Computed values

Ba<sub>3</sub>PbO<sub>4</sub> (space group Amm2, No. 38) by r²SCAN => onset of strong absorption (10 per μm) 3.197 eV, reflectance at 589 nm 16.37 %, refractive index at 589 nm 2.359, extinction coefficient at 589 nm 0.000, refractive index at 193 nm 1.732, extinction coefficient at 193 nm 0.867
TiZr<sub>2</sub>S<sub>5</sub>Se (space group Cm, No. 8), -2.25% biaxial strain in the (001) plane, other dimensions held by r²SCAN+D3(BJ) => onset of strong absorption (10 per μm) 1.438 eV, reflectance at 589 nm 40.53 %, refractive index at 589 nm 3.585, extinction coefficient at 589 nm 1.758, refractive index at 193 nm 1.994, extinction coefficient at 193 nm 1.930
KRbU2O6 (space group Fm-3m), +3% uniaxial strain along [111] by r²SCAN => onset of strong absorption (10 per μm) 3.502 eV, reflectance at 589 nm 14.81 %, refractive index at 589 nm 2.252, extinction coefficient at 589 nm 0.006, refractive index at 193 nm 1.742, extinction coefficient at 193 nm 1.287
Zn<sub>2</sub>Hg<sub>2</sub>SSe<sub>2</sub>Te (space group Amm2, No. 38), on the lattice of Zn2Cd2SSe2Te by r²SCAN => onset of strong absorption (10 per μm) 2.090 eV, reflectance at 589 nm 29.55 %, refractive index at 589 nm 3.305, extinction coefficient at 589 nm 0.484, refractive index at 193 nm 2.005, extinction coefficient at 193 nm 1.770